Within DFT-r2SCAN, Zr2SiN4 [Fddd] is found to have a density ρ of 5.30 g/cm³, a formation energy with respect to competing phases of 91 meV per atom and a cohesion energy of 6.57 eV per atom.
Within DFT-r2SCAN, NaPdZn [P4/nmm] is found to have a density ρ of 4.98 g/cm³, a cohesion energy of 2.60 eV per atom and a Fermi-level density of states of 0.285 per eV per atom.
Within DFT-r2SCAN, Al₃B₆BeH₃O₁₆ [R3m] is found to have a density ρ of 3.41 g/cm³, a formation energy with respect to competing phases of 40 meV per atom and a cohesion energy of 6.12 eV per atom.
Within r2SCAN+U, LuNiO₂ [C2/m] is found to have a density ρ of 7.58 g/cm³ and a formation energy with respect to competing phases of 312 meV per atom.
As₂LaTi [R3̄m] was studied in r2SCAN+rVV10, where its density ρ equals 6.23 g/cm³, its formation energy with respect to competing phases equals 120 meV per atom, its cohesion energy equals 5.16 eV per atom and its Fermi-level density of states equals 0.49 per eV per atom.
Within r2SCAN+rVV10, manganese bismuth [P4/nmm] is found to have a density ρ of 7.69 g/cm³, a formation energy with respect to competing phases of 276 meV per atom, a cohesion energy of 2.77 eV per atom and a Fermi-level density of states of 0.32 per eV per atom. Experiment gives MnBi (NiAs type, P63/mmc) a density of 9040 kg/m³, or 9.04 g/cm³.
C₃In₅ [P2] was studied in DFT-r2SCAN, where its density ρ equals 6.07 g/cm³, its cohesion energy equals 4.34 eV per atom and its Fermi-level density of states equals 0.27 per eV per atom.
S₄SnTe [P3̄m1] was studied in r2SCAN+rVV10, where its density ρ equals 4.35 g/cm³, its formation energy with respect to competing phases equals 51 meV per atom and its cohesion energy equals 3.26 eV per atom.